DFT results

1. SrBe₃O₄ (P6̄2c): revPBE formation energy -2.61 eV per atom